{"compound": "B2 CoGa", "space_group": "Pm-3m", "system": "Hf substituting for Co, 1 in 16", "method": "rev-vdW-DF2", "remark": "doubtful: it includes the strain energy of another functional's geometry", "substitution energy [eV]": 1.14}
{"compound": "chalcopyrite CuAlSe₂", "space_group": "I4̄2d", "system": "substitutional As on the Cu site (As_Cu), 1 in 10", "method": "HSE06 hybrid DFT", "substitution energy [eV]": 2.94}
{"compound": "RuCu3Al6", "space_group": "P3m1", "system": "Cd substituting for Al (site 1 of 6), 1 in 18", "method": "HSE06 hybrid DFT", "remark": "doubtful: it includes the strain energy of another functional's geometry", "substitution energy [eV]": 0.87}
{"compound": "Cs3Ag2Cl3Br2", "space_group": "Fmmm", "system": "Te substituting for Cl (next to 6 Cs), 1 in 9", "method": "vdW-DF2", "remark": "doubtful: it includes the strain energy of another functional's geometry", "substitution energy [eV]": 3.17}
{"compound": "InGa3P2As2", "space_group": "Amm2", "system": "S substituting for As, 1 in 8", "method": "DFT-LDA", "remark": "doubtful: it includes the strain energy of another functional's geometry", "substitution energy [eV]": -0.10}
{"compound": "AgCd₂InSe₄ (silver cadmium indium selenide)", "space_group": "I4̄2m", "system": "substitutional Zn on the Ag site (Zn_Ag), 1 in 4", "method": "PET-MAD-S 1.6 (machine-learned potential)", "substitution energy [eV]": -0.67}
{"compound": "TaNb₄Si₃ (tantalum niobium silicide)", "space_group": "C2/c", "system": "substitutional Ga on the Si site (Ga_Si) (next to 8 Nb and 2 Si), 1 in 12", "method": "GGA-PBEsol", "substitution energy [eV]": 0.93}
{"compound": "LaHfNO₂", "space_group": "I2₁2₁2₁", "system": "substitutional P on the N site (P_N), 1 in 6", "method": "PET-OMat-S (machine-learned potential)", "substitution energy [eV]": 2.48}
{"compound": "Ta₃W₃Mo intermetallic", "space_group": "R3m", "system": "substitutional Cr on the Mo site (Cr_Mo), 1 in 4", "method": "GGA-PBEsol", "substitution energy [eV]": 0.66}
{"compound": "Sc₂RhGa₃ intermetallic", "space_group": "P6₃/mmc", "system": "substitutional Zn on the Ga site (Zn_Ga), 1 in 18", "method": "vdW-DF2", "remark": "doubtful: it includes the strain energy of another functional's geometry", "substitution energy [eV]": -0.43}
{"compound": "hexagonal Ni₃Sn", "system": "substitutional Li on the Sn site (Li_Sn), 1 in 6", "method": "DFT-LDA", "remark": "doubtful: it includes the strain energy of another functional's geometry", "substitution energy [eV]": 1.28}
{"compound": "CdZnSeTe", "space_group": "I212121", "system": "Sb substituting for Se (site 2 of 2), 1 in 8", "method": "r2SCAN+D4", "remark": "doubtful", "substitution energy [eV]": 2.08}